SiGe (F-43m) with 6.25% of the Ge atoms replaced by P (1.5×10²¹ cm⁻³), non-SOC calculation, ordered alloy host at its undoped r2SCAN lattice constants, periodic neutral impurity array; TASK on r²SCAN geometries (remark: not checked against measurements; the sampled k-points may miss some valleys); electron Fermi energy (EF − Ec) with the donors replaced by host atoms and their electrons compensated by jellium: 0.376 eV
As-doped Ge (Fd-3m, 3.4×10²⁰ cm⁻³, 0.781 at.% substitutional As), periodic neutral impurities, r2SCAN lattice of the undoped host, spin-orbit coupling neglected, conduction band minimum taken at the L point; r2SCAN (remark: not checked against measurements; the Fermi level is uncertain; the sampled k-points may miss some valleys); height of the Fermi level above the conduction band bottom: 0.294 eV
InGaZnO4 (R3m) with Zr on 4% of the Ga sites (4.9×10²⁰ cm⁻³), crystal with Ga and Zn in separate layers, periodic array of neutral dopants, at the undoped r2SCAN lattice, no spin-orbit coupling; LAK on r²SCAN geometries (remark: not checked against measurements); electron Fermi energy (EF − Ec) with the donors replaced by host atoms and their electrons compensated by jellium: 0.763 eV
As-site-doped InAs (F-43m) with 6.6×10²⁰ S atoms per cm³ (3.7% of that sublattice), periodic impurity array (q = 0), undoped r2SCAN+rVV10 latt. params., w/o SOC; TASK on r²SCAN geometries (remark: not checked against measurements); EF relative to the CB edge (undoped host, rigid bands, equal number of added electrons): 1.285 eV; rigid-band density of states at the Fermi level of the undoped host at the same electron concentration: 3.5e+21 per eV per cm³
InGaZnO4 (space group R3m) doped with 3.1×10²¹ cm⁻³ Y on 25% of the Zn sites, crystalline, separate Ga and Zn layers, periodic dopants (q = 0), undoped r2SCAN cell, w/o SOC; r2SCAN (remark: not checked against measurements); EF relative to the CB edge (undoped host, rigid bands, equal number of added electrons): 1.979 eV; rigid-band density of states at the Fermi level of the undoped host at the same electron concentration: 3.4e+21 per eV per cm³
InGaZnO4 (space group R3m) doped with 1.4×10²¹ cm⁻³ Sn on 11.1% of the Ga sites, crystalline, separate Ga and Zn layers, periodic dopants (q = 0), undoped r2SCAN cell, w/o SOC; LAK on r²SCAN geometries (remark: not checked against measurements); electron Fermi energy (EF − Ec) with the donors replaced by host atoms and their electrons compensated by jellium: 1.312 eV
β-phase Ga2O3 (C2/m) doped on O sites to Cl/(Cl + O) = 1.67 at.% (9.5×10²⁰ Cl atoms/cm³), periodic array of neutral dopants, site beside 3 Ga (1 of them tetrahedral), at the undoped r2SCAN lattice, no spin-orbit coupling; TASK on r²SCAN geometries (remark: not checked against measurements); electron Fermi energy (EF − Ec) with the donors replaced by host atoms and their electrons compensated by jellium: 0.976 eV
P-site-doped InP (F-43m) with 7.3×10²⁰ S atoms per cm³ (3.7% of that sublattice), periodic impurity array (q = 0), undoped r2SCAN+rVV10 latt. params., w/o SOC; HSE06 on r²SCAN geometries (remark: not checked against measurements; the Fermi level is uncertain; the sampled k-points may miss some valleys); height of the Fermi level above the conduction band bottom: 1.108 eV
4H-SiC (P63mc) with N on 2.08% of the C sites (1.0×10²¹ cm⁻³), periodic array of neutral dopants, site beside 4 Si (quasi-cubic), at the undoped r2SCAN lattice, site symmetry 3m, no spin-orbit coupling; LAK on r²SCAN geometries (remark: not checked against measurements; another form is close in energy, and other methods may prefer it); electron Fermi energy (EF − Ec) with the donors replaced by host atoms and their electrons compensated by jellium: 0.326 eV
InP (F-43m) with S on 6.25% of the P sites (1.2×10²¹ cm⁻³), periodic array of neutral dopants, at the undoped r2SCAN+rVV10 lattice, no spin-orbit coupling; LAK on r²SCAN geometries (remark: not checked against measurements); EF relative to the CB edge (undoped host, rigid bands, equal number of added electrons): 0.910 eV; rigid-band density of states at the Fermi level of the undoped host at the same electron concentration: 8.1e+21 per eV per cm³
In2O3 (Ia-3) with Si on 6.25% of the In sites (1.9×10²¹ cm⁻³), periodic array of neutral dopants, site beside 6 O, at the undoped r2SCAN lattice, site symmetry -3, no spin-orbit coupling; r2SCAN (remark: not checked against measurements; another form is close in energy, and other methods may prefer it); EF relative to the CB edge (undoped host, rigid bands, equal number of added electrons): 1.691 eV; rigid-band density of states at the Fermi level of the undoped host at the same electron concentration: 2.4e+21 per eV per cm³
As-doped Ge (Fd-3m, 8.1×10²⁰ cm⁻³, 1.85 at.% substitutional As), periodic neutral impurities, r2SCAN lattice of the undoped host, spin-orbit coupling neglected, conduction band minimum taken at the L point; HSE06 on r²SCAN geometries (remark: not checked against measurements); EF relative to the CB edge (undoped host, rigid bands, equal number of added electrons): 0.428 eV; rigid-band density of states at the Fermi level of the undoped host at the same electron concentration: 5e+21 per eV per cm³
Bi-doped Ge (Fd-3m, 8.1×10²⁰ cm⁻³, 1.85 at.% substitutional Bi), periodic neutral impurities, r2SCAN lattice of the undoped host, spin-orbit coupling neglected, conduction band minimum taken at the L point; TASK on r²SCAN geometries (remark: not checked against measurements); EF relative to the CB edge (undoped host, rigid bands, equal number of added electrons): 0.458 eV; rigid-band density of states at the Fermi level of the undoped host at the same electron concentration: 3.9e+21 per eV per cm³
SiGe (F-43m) with Bi on 3.12% of the Ge sites (7.3×10²⁰ cm⁻³), ordered alloy, periodic array of neutral dopants, at the undoped r2SCAN lattice, no spin-orbit coupling; r2SCAN (remark: not checked against measurements); EF relative to the CB edge (undoped host, rigid bands, equal number of added electrons): 0.234 eV; rigid-band density of states at the Fermi level of the undoped host at the same electron concentration: 4.9e+21 per eV per cm³
tetragonal SnO2 (P42/mnm) with 6.25% of the Sn atoms replaced by Ta (1.7×10²¹ cm⁻³), regularly spaced neutral dopants, constrained to the pristine r2SCAN cell, no SO coupling; TASK on r²SCAN geometries (remark: not checked against measurements; dopant states pin the Fermi level, so the carrier count is an estimate); EF relative to the CB edge (undoped host, rigid bands, equal number of added electrons): 1.278 eV; rigid-band density of states at the Fermi level of the undoped host at the same electron concentration: 1.9e+21 per eV per cm³
InAs (F-43m) with 6.25% of the As atoms replaced by S (1.1×10²¹ cm⁻³), periodic impurity array (q = 0), undoped r2SCAN+rVV10 latt. params., w/o SOC; TASK on r²SCAN geometries (remark: not checked against measurements; the sampled k-points may miss some valleys); height of the Fermi level above the conduction band bottom: 1.373 eV
4H-SiC (space group P6₃mc) in which Sb replaces 6.25% of the Si atoms (3.0×10²¹ cm⁻³), dopants: neutral and periodic, site: quasi-cubic, neighbors: 4 C, lattice: undoped r2SCAN, site symmetry: 3m, SOC: off; r2SCAN (remark: not checked against measurements; another form is close in energy, and other methods may prefer it; the Fermi level is uncertain); height of the Fermi level above the conduction band bottom: 0.525 eV
Ge-doped ZnO (P63mc, 2.78% of Zn sites substituted, 1.2×10²¹ cm⁻³), regularly spaced neutral dopants, constrained to the pristine r2SCAN cell, no SO coupling; HSE06 on r²SCAN geometries (remark: not checked against measurements); EF relative to the CB edge (undoped host, rigid bands, equal number of added electrons): 1.663 eV; rigid-band density of states at the Fermi level of the undoped host at the same electron concentration: 2.9e+21 per eV per cm³
F-43m 3C-SiC with N impurities filling 6.25% of the C sites (N_N = 3.0×10²¹ cm⁻³), regularly spaced neutral dopants, constrained to the pristine r2SCAN cell, no SO coupling; HSE06 on r²SCAN geometries (remark: not checked against measurements; the Fermi level is uncertain); height of the Fermi level above the conduction band bottom: 0.992 eV
β-phase Ga2O3 (C2/m) doped on Ga sites to Ce/(Ce + Ga) = 2.5 at.% (9.5×10²⁰ Ce atoms/cm³), periodically repeated neutral dopants, site with 6 O neighbors, r2SCAN lattice constants of the pristine host, no SOC; TASK on r²SCAN geometries (remark: not checked against measurements; dopant states pin the Fermi level, so the carrier count is an estimate); height of the Fermi level above the conduction band bottom: 0.433 eV
In2O3 (Ia-3) with W on 3.12% of the In sites (9.5×10²⁰ cm⁻³), periodic array of neutral dopants, site beside 6 O, at the undoped r2SCAN lattice, site symmetry 2, no spin-orbit coupling; HSE06 on r²SCAN geometries (remark: not checked against measurements; another form is close in energy, and other methods may prefer it); EF relative to the CB edge (undoped host, rigid bands, equal number of added electrons): 1.201 eV; rigid-band density of states at the Fermi level of the undoped host at the same electron concentration: 1.5e+21 per eV per cm³
β-phase Ga2O3 (C2/m) doped on Ga sites to Hf/(Hf + Ga) = 1.67 at.% (6.3×10²⁰ Hf atoms/cm³), periodically repeated neutral dopants, site with 6 O neighbors, r2SCAN lattice constants of the pristine host, no SOC; TASK on r²SCAN geometries (remark: not checked against measurements); height of the Fermi level above the conduction band bottom: 0.765 eV
F-43m 3C-SiC with 1.56% Te occupancy of the Si site (7.6×10²⁰ cm⁻³), regularly spaced neutral dopants, constrained to the pristine r2SCAN cell, no SO coupling; LAK on r²SCAN geometries (remark: not checked against measurements); height of the Fermi level above the conduction band bottom: 0.588 eV
Ga-site-doped InGaZnO4 (R3m, Hf/(Hf + Ga) = 6.25 at.%, N_Hf = 7.7×10²⁰ cm⁻³), crystalline, separate Ga and Zn layers, periodic dopants (q = 0), undoped r2SCAN cell, w/o SOC; LAK on r²SCAN geometries (remark: not checked against measurements); height of the Fermi level above the conduction band bottom: 0.949 eV